formula; case; theory; remark; result
HCHO* → CH2* + O* on Ru(0001) precovered with 5.9 Cl/nm²; 1.02 nm² cell; RPBE//rev-vdW-DF2; -; "activation energy from the adsorbed reactant 1.06 eV; activation energy of the reverse reaction from the separately adsorbed products 1.88 eV; transition-state energy relative to that on the clean surface, both referenced to the gas phase 0.83 eV"
polar orthorhombic (Pca21) HfO2 with La on 6.25% of the cation sites and H on 3.12% of the anion sites; stress-free, one quasi-random Hf30La2O62H2 cell, uniform polarization reversal through the tetragonal structure; r2SCAN; "the same calculation in r2SCAN+rVV10 missed its lab check; the tetragonal structure is distorted; real films switch at far lower fields"; "intrinsic coercive field from the maximum slope of the switching path, forward 17.7 MV/cm; intrinsic coercive field from the maximum slope of the switching path, backward 10.6 MV/cm"
clean (111) surface of iridium; band of the umbrella of CH3 bonded to Si (2 modes per cell) at the reacting site after the step SiMe3* → SiMe2* + Me* (earlier: SiMe3(NMe2) dissociates at its bond to NMe2), 1.0 nm² cell; r2SCAN+rVV10; "such values missed their lab check in r2SCAN+rVV10; the product may have lower forms"; "harmonic wavenumber of the lowest mode in the band 1234 1/cm; ν̃_harm of the band's highest-wavenumber component 1246 1/cm"
amorphous GaZnO_x (Ga/Zn = 1/2); "O atom (bonded to 1 Ga and 3 Zn; 2.84 Å from the defect) at an O vacancy holding one H (charge -1; as H on metal; the missing O was bonded to 1 Ga and 3 Zn; nearest metals Zn at 1.8 Å, Zn at 1.9 Å, Zn at 1.9 Å, Ga at 2.3 Å and Zn at 3.2 Å)"; r2SCAN; "not checked against measurements; a learned potential made the glass; metals trap two of the electrons, and in HSE06 such forms are almost never as stable as charge +1; without the cell's charged background, about 0.2 eV higher per unit of positive charge; with the core hole its sign may differ"; "initial-state O 1s core-level binding energy shift relative to the O average in the defect-free film -0.09 eV; initial-state oxygen 1s core-electron binding energy minus that of the same atom without the defect -0.10 eV"